Computed values

- cubic BN, Mg at the B position paired with Si at the B position (Mg_B–Si_B), charge +1, spin 1/2, about Cs symmetry, nucleus: Si with 4 N at 1.65 to 1.69 Å, part of the defect, 4.29 Å from the atom with the most spin: DD-PBE0 on HSE06 geometries spin density integrated over the atom's Voronoi cell 0.001 electrons
- SiO2(101) (α-cristobalite, single SiOH: 4.9 nm⁻²), Cl atom (in C2H6ClO3Si; bonded to Si) of the adsorbed product of the step O-SiMe2Cl* + O3 → O-SiMeCl(OOOMe)* (earlier: SiMe2Cl2 binds at O-H and loses Cl as HCl), adsorbed at a surface density of 0.61 × 10¹⁴ per cm²: r2SCAN+rVV10 (remark: the product may have lower forms) Cl-Si bond distance 2.04 Å, z coordinate relative to the highest non-hydrogen atom of the slab without adsorbate 1.5 Å
- step Rh(CH2CHCH2)(CO)2* + H* → Rh(CO)2* + CH3CHCH2* on Rh(211) with a preadsorbed H coverage of 11.2 nm⁻², surface cell area 1.07 nm²: harmonic transition-state theory on optB88-vdW//rev-vdW-DF2 (remark: the same calculation in rev-vdW-DF2 missed its lab check on clean surfaces' barriers; the layer rearranges into a higher form than its reference, and a lower one may exist; the barrier may be too low, as DFT didn't follow the whole path; DFT didn't follow the whole path; may be too fast, as any rise to the separated fragments isn't counted) log10 of the forward reaction rate per site in s⁻¹ at unit coverages and 200 °C 4.5, log10 of the forward reaction rate per site in s⁻¹ at unit coverages and 300 °C 6.1, log10 of the forward reaction rate per site in s⁻¹ at unit coverages and 400 °C 7.2
- β-Si3N4 (#176), P at the Si position paired with P at the Si position (P_Si–P_Si), total magnetic moment 0 μB for q = 0 and 1 μB for q = -1: r2SCAN + one-dimensional multiphonon theory with HSE06 coupling (remark: it has rearranged away from the named sites; one charge is never the lowest (negative U); other routes probably dominate; such values missed their lab check badly, and real capture can be far faster) direct multiphonon-emission cross section for valence-band hole capture at 300 K, q = -1 3.5e-22 cm²
- hydroxylated anatase TiO2(001), with 4.7 terminal OH per nm², surface Ti atom (bonded to 6 O, and to O of the adsorbate; 3.9 Å below the adsorbate-free surface's top heavy atom) beside adsorbed atomic O, coverage 0.78 per nm²: HSE06 ΔSCF on r2SCAN+rVV10 geometries (remark: the real surface's full reconstruction is left out; its calibration, in a metal, may not carry over; a bond of the surface opens; less sure for a transition metal in a compound) Ti 2p3/2 binding energy (referenced to the vacuum level of the adsorbate-free surface, calibrated to one measured line) 463.75 eV
- polar o-HfO2 with 12.5% of the cations replaced by Sc and 3.12% of the O sites left vacant as compensation, ε = 0% (biaxial), (111) film, Hf28Sc4O62 SQS supercell, uniform P reversal, oxygen moving across the cation planes via a Pbcm structure: DFT (r2SCAN) (remark: the same calculation in r2SCAN+rVV10 missed its lab check; real films switch at far lower fields) Ec,int from the path's maximum slope, forward direction 16.3 MV/cm, ideal coercive field from the steepest point of the switching energy profile, backward 16.5 MV/cm
- CH3CH* → CH2CH* + H* step on a η2-CuAl(001) slab with Al/Cu termination, Miller indices referred to axes b < c < a: r2SCAN+rVV10//rev-vdW-DF2 (remark: not checked against measurements) ΔE_rxn (species adsorbed separately) 0.55 eV
- O vacancy near the a-Al2O3/SnO(001) interface, a-Al2O3 side of interface 1, d = 1.1 Å: TASK (remark: one site in one model; one charge is only metastable; the same calculation in HSE06 missed its lab check) Et − Ev (+1/0), SnO -0.54 eV
- first transition state in the aqueous cleavage of the Si-O bond of Si(OH)3-OAs(OH)2 (a cluster model of arsenic-doped oxide) by OH⁻ with N(CH3)4⁺, 3 further explicit waters, etchant at 1 mol/L, its parts already together, associative path; at this point: Si-O forms and H transfer: ωB97M-V/SMD//B3LYP-D4 bond order (Wiberg) of the Si–O linkage to the departing fragment 0.69, IAO charge on the central Si atom 1.84 e, intrinsic atomic orbital (IAO) charge of the departing oxygen -0.97 e, Si-O Wiberg bond order (forming bond) 0.43
- ScAl7N8 (#8), Si interstitial defect (Si_i), chemically ordered alloy: DD-RSH-CAM (remark: a lower state may be missing; not converged with the cell's size; this method missed its lab check) trap level Et − Ev (0/-1) 4.25 eV, trap depth Ec − Et (0/-1) 1.76 eV
- Pt diffusion along the coincidence interface of Cu(111) with Si-terminated 3C-SiC(111), matched at 13:9 surface cells, rotated by 13.9°, SiC strained by -1.4% and -1.4%: DFT-PBEsol (remark: the same calculation in r2SCAN missed its lab check; an idealized interface) energy penalty for substitutional occupancy by Pt relative to its most stable state there 0.00 eV, energy difference between the substitutional Pt–vacancy pair on Cu sites and the most stable state of Pt there 1.13 eV
- interstitial Cl in amorphous In-Ga oxide (In:Ga = 1:5), mean over sites: HSE06 (relaxed in HSE06) (remark: a learned potential made the glass; not checked against measurements; a lower hop is often missed; one hop doesn't show how mobile it is) lowest Em for one Cl hop, q = -1 1.28 eV
- amorphous indium gallium zinc oxide with an atomic ratio of In:Ga:Zn = 5:1:3, Zn atom (bonded to 4 O; 3.88 Å from the defect) at interstitial H (charge -1; as a hydroxyl; nearest metals Zn at 2.3 Å, In at 2.6 Å, Ga at 2.8 Å, In at 2.9 Å and Zn at 3.0 Å): DFT (r2SCAN) (remark: such values missed their lab check; a learned potential made the glass; it may ionize in a larger cell; metals trap two of the electrons, and in HSE06 such forms are almost never as stable as charge +1; the sign means little, as η is near 1) ⁶⁷Zn NQCC (C_Q) -21.1 MHz, EFG asymmetry parameter η 0.97
- splitting of surface-bound (CH3)3CNH2 into surface-bound CH3C(CH2)(CH3)NH2 and H on the ruthenium (0001) surface already carrying 1.9 cyclopentadienyl ligands per square nanometer, surface cell area 1.59 nm²: harmonic transition-state theory on r2SCAN+rVV10//rev-vdW-DF2 (remark: the same calculation in rev-vdW-DF2 missed its lab check on clean surfaces' barriers; any barrier to entering the layer is left out; may be too fast, as any rise to the separated fragments isn't counted) log10 of the reactive sticking coefficient at 300 °C, neglecting site blocking by the layer 0.0
- monoclinic HfO2 (P21/c), interstitial B, net spin 1 μB at charge +2 and 0 μB at charge +1, in a metastable form at charge +1: HSE06 + one-dimensional multiphonon theory (remark: one charge is never the lowest (negative U); other routes probably dominate; such values missed their lab check badly, and real capture can be far faster) direct multiphonon electron capture cross-section at 300 K, charge state +2 8e-15 cm², direct multiphonon electron capture cross-section at 150 K, charge state +2 8e-15 cm², electron capture coefficient Cn at 300 K by direct multiphonon capture, initial charge state +2 7.5e-08 cm³/s, Ea of the electron capture cross section around 300 K, defect initially in charge state +2 0.01 eV
- amorphous In-Ga oxide (In:Ga = 1:1), O atom (bonded to 3 Ga; 2.65 Å from the defect) at an O vacancy with one H 3.0 Å away (charge +1; as H on metal; the missing O was bonded to 2 In and 2 Ga; the metals nearest to the vacant site are In at 2.2 Å, Ga at 2.4 Å, Ga at 2.4 Å, In at 2.8 Å and Ga at 3.4 Å): DFT (r2SCAN) (remark: such values missed their lab check; a learned potential made the glass) ¹⁷O quadrupolar coupling constant C_Q 4.25 MHz, EFG asymmetry parameter η 0.60
- gaseous SiH(OEt)2, name: diethoxohydridosilicon: binary-encounter-Bethe (BEB) theory on G0W0 levels//ωB97X-D3(BJ) (remark: not checked against measurements) peak position of the electron-impact ionization cross section 76 eV
- amorphous indium gallium zinc oxide with an atomic ratio of In:Ga:Zn = 1:3:2, O atom (bonded to 2 Ga and 1 Zn; 3.74 Å from the defect) at interstitial H (charge -1; as a hydroxyl; nearest metals Zn at 2.3 Å, Zn at 2.4 Å, Ga at 2.6 Å, In at 2.6 Å and In at 3.0 Å): DFT (r2SCAN) (remark: not checked against measurements; a learned potential made the glass; metals trap two of the electrons, and in HSE06 such forms are almost never as stable as charge +1; without the cell's charged background, about 0.2 eV higher per unit of positive charge; with the core hole its sign may differ) initial-state ΔBE(O 1s) vs. the O mean in the defect-free film -0.02 eV, initial-state chemical shift of the O 1s XPS binding energy from the same atom's defect-free value 0.00 eV
- hydroxylated α-Al2O3(0001), with 15.3 bridging OH per nm², Cl atom (in Cl3W; bonded to W; accepting an H bond from O; one of 3 alike) of the adsorbed product of the step O-H* + O-WCl4* → (O)2WCl3* + HCl (earlier: WCl5 binds at O-H and loses Cl as HCl), coverage 0.73 per nm²: r2SCAN ΔSCF on r2SCAN+rVV10 geometries (remark: not checked against measurements; the product may have lower forms; less sure, as electrons probably drifted into a level that the hole pulls down) Cl 2p3/2 BE shift (reference: Cl attached to H in HCl vapor) -5.06 eV, final-state effect on the Cl 2p3/2 core-electron binding energy shift from Cl bonded to H in gaseous HCl -2.61 eV
- CaF2 (Fm-3m), interstitial F next to interstitial F, in its lowest form at each charge: DFT (r2SCAN) (remark: not checked against measurements) V_rel (q = 0) 14.9 Å3
- amorphous In-Ga oxide (In:Ga = 3:1), Ga atom (with a share of the trapped electrons; neighbours O at 1.84, 1.90 and 1.99 Å; nearest metal In at 2.82 Å; 1.6 Å from the defect) at an O vacancy with one H 2.3 Å away (charge -1; as H on metal; the missing O was bonded to 4 In; the metals nearest to the vacant site are Ga at 1.6 Å, In at 2.2 Å, In at 2.3 Å, In at 2.6 Å and In at 3.7 Å): LAK ΔSCF on r2SCAN geometries (remark: not checked against measurements; a learned potential made the glass; it may ionize in a larger cell; metals trap two of the electrons, and in HSE06 such forms are almost never as stable as charge +1; without the cell's charged background, about 0.2 eV higher per unit of positive charge) EB(Ga 2p) − ⟨EB(Ga 2p, defect-free film)⟩ -0.55 eV
- As2Se3 glass, one NH3 molecule, energetically preferred site in one glass model, centered 1.93 Å from the nearest atom of the unperturbed network, closest approach N–As at 2.05 Å: rev-vdW-DF2 on r2SCAN+rVV10 geometries (remark: not checked against measurements; a learned potential made the glass; bonds of the glass change) E(host + dissolved gas) − E(host) − E(free gas) -0.60 eV
- adsorbed N2 on Si/Ti-terminated Ti5Si3(0001): optB88-vdW//rev-vdW-DF2 (remark: the same calculation in rev-vdW-DF2 missed its lab check; the program warned about an electronic state) adsorption energy E_ads (negative = bound) -2.37 eV, ΔE_form (ref. NH3(g) and H2(g)) -0.83 eV
- Cu (#225), platinum impurity atom on the (111) facet, non-reconstructed (557) slab, (100)-type close-packed steps, terraces 12.4 Å across, Pt line density 1/(7.6 Å) along the step, vs. Pt substituted for an outermost-layer Cu atom at mid-terrace: RPBE on rescaled PBEsol geometries (remark: not checked against measurements) site energy for substitution of a step-edge Cu atom 0.24 eV, site energy for substitution of a top-layer Cu atom at the foot of the step -0.02 eV, energy of the adatom site at the step, with the extra Cu atom at its bulk chemical potential 0.71 eV, site energy of the solute adsorbed on the terrace, with a bulk reservoir for the extra copper atom 1.60 eV